Task: estimate the GGA-PBEsol result for an In-on-Ge substitution (site 3 of 3) in monoclinic Ge₃Si₃N₈ (Cc) (1/6 substitution) (remark: doubtful).
Answer: net spin moment of the cell 0.000 μB and largest spin moment on one atom 0.000 μB

Q: What does GGA-PBEsol give for the (0001) surface of alpha-quartz GeO2 (P3221) (7.6 Å film)?
A: The ionization energy is 8.2 eV.

Q: What does r²SCAN give for tetragonal IrRuO₄(100) surface (P4̄2₁m) (film thickness 4.5 Å)?
A: The density of states within about 0.2 eV of the Fermi level is 0.786 states/eV per atom.

Q: What does HSE06@PBE give for the (001) surface of ZrGeO4 (I41/a) (7.9 Å film)?
A: The calculated band gap is 5.8 eV.

Q: What does GGA-PBEsol give for Ca4SiGe (P4/mmm)?
A: The volume is 30 Å³/atom.

Q: What does LDA give for a neutral native In interstitial in tetragonal GaInCu₂Te₄ (I4̄) (32 atoms per supercell, pure elements as reference) (remark: doubtful: it includes the strain energy of another functional's geometry)?
A: The formation energy is 1.5 eV.

Q: What does GGA-PBEsol give for an isolated sheet of SnHfSeS₃?
A: The energy of mixing from HfSnSe4 and HfSnS4 as such sheets is 10.91 meV/atom.

Task: estimate the LDA result for tetragonal TaTiC₂ (P4/mmm) (remark: doubtful: it includes the strain energy of another functional's geometry).
Answer: formation energy -0.8 eV/atom

Q: What does GGA-PBEsol give for neutral interstitial H in MgO (32-atom cell, O-rich growth conditions)?
A: The formation energy is 3.7 eV.

Q: What does PET-OMat-S+D3(BJ) (machine-learned potential) give for rhombohedral AlGa₄Sb₅ (R3m)?
A: The bulk modulus is 49 GPa.

Q: What does GGA-PBEsol give for a Mo-on-Ta substitution in C15 V₂Ta (1/8 substitution)?
A: The substitution energy is 0.1 eV.

Task: estimate the PBE0@PBE result for monoclinic Pb₆S₃SeTe₂(110) surface (P2/m) (film thickness 11.5 Å).
Answer: calculated smallest direct gap 1.686 eV

Q: What does r²SCAN give for NaCl-type YbTe(001) surface (film thickness 6.2 Å) (remark: doubtful)?
A: The mean distance to the nearest neighbour is 3.103 Å and the shortest distance between two atoms is 3.103 Å.

Q: What does r²SCAN give for cubic CaH₂(110) surface (Fm3̄m) (film thickness 17.1 Å)?
A: The ionization energy is 3.0 eV.

Task: estimate the r²SCAN result for a Sb-on-Ge substitution in melilite-type ZnBa₂Ge₂O₇ (1/4 substitution).
Answer: net spin moment of the cell 0.999 μB and largest spin moment on one atom 0.205 μB

Q: What does r²SCAN give for trigonal MoWTaP₃(112̄0) surface (P3m1) (film thickness 8.1 Å) (remark: doubtful: it includes the strain energy of another functional's geometry)?
A: The surface energy is 2.6 J/m2.

Q: What does GGA-PBEsol give for orthorhombic Bi₈NaKO₁₂I₂ (Immm)?
A: The mean distance from Na to its 12 nearest neighbours is 3.429 Å.

Q: What does vdW-DF give for an isolated sheet of monoclinic Sn₂MoS₆ (C2/m) (N = 2 layers)?
A: The cleavage energy is 0.2 J/m2.

Task: estimate the GGA-PBEsol result for the (0001) surface of lonsdaleite (C) (P63/mmc) (18.7 Å film, hydrogen-capped).
Answer: electron affinity 0.8 eV

Q: What does TPSS give for L12 Ni₃Pt?
A: The density of states within about 0.4 eV of the Fermi level is 1.380 states/eV per atom, the spin polarisation near the Fermi level is -54.35 % and the largest spin moment on one atom is 0.701 μB.

Q: What does PET-OMat-S (machine-learned potential) give for an In-on-Sr substitution in cubic SrF₂ (1/8 substitution)?
A: The substitution energy is 6.0 eV.

Task: estimate the GGA-PBEsol result for the (10-10) surface of Mg5Pb (P-62m) (14.5 Å film).
Answer: mean distance to the nearest neighbour 3.134 Å, distance between the film's outermost nuclei 12.81 Å and shortest distance between two atoms 3.041 Å

Q: What does HSE give for a Si-on-Ga substitution in a sheet of GaS (1/18 substitution) (remark: doubtful)?
A: The ionization energy is 3.7 eV.

Task: estimate the PET-OMAD-S (machine-learned potential) result for the (001) surface of orthorhombic CuS (Cmcm) (5.5 Å film).
Answer: surface energy 0.7 J/m2

Q: What does GGA-PBEsol give for cubic ZnMn(110) surface (Pm3̄m) (film thickness 6.2 Å)?
A: The mean distance to the nearest neighbour is 2.544 Å, the distance between the film's outermost nuclei is 4.339 Å and the shortest distance between two atoms is 2.541 Å.

Q: What does GGA-PBE give for the (110) surface of LiPS3 (C2/m) (5.6 Å film)?
A: The surface energy is 0.1 J/m2.

Task: estimate the r2SCAN+SOC result for a Hf-on-Ti substitution in tetragonal CuAuTi₂Si₄ (P4̄m2) (1/8 substitution).
Answer: density of states within about 0.4 eV of the Fermi level 0.410 states/eV per atom

Task: estimate the revPBE result for a slab cut parallel to the (001) plane of SrS (~12 Å thick, outermost Sr replaced by Pb).
Answer: ionization energy 4.6 eV

Q: What does PBEsol0 give for W substituting for Ta in Li5TaO5 (C2/m) (1 in 6)?
A: The calculated widest gap near the Fermi level is 3.208 eV, the calculated gap between filled and empty levels is 2.307 eV, the net spin moment of the cell is 1 μB and the largest spin moment on one atom is 0.401 μB.

Q: What does GFN1-xTB (tight binding) give for a Se-on-S substitution (next to 3 Mo) in hexagonal ZrMoS₄ (P6̄m2) (1/16 substitution) (remark: doubtful: it relaxed to a cell whose proportions differ from the given one's by over 8%)?
A: The density of states within about 0.4 eV of the Fermi level is 0.288 states/eV per atom.

Q: What does GGA-PBE give for an isolated sheet of Janus PtSSe (1L) (remark: doubtful)?
A: The ionization energy is 6.3 eV.

Q: What does LDA give for orthorhombic VTiO₄(010) surface (Cmmm) (film thickness 12.9 Å)?
A: The mean distance to the nearest neighbour is 1.849 Å, the distance between the film's outermost nuclei is 12.19 Å and the shortest distance between two atoms is 1.759 Å.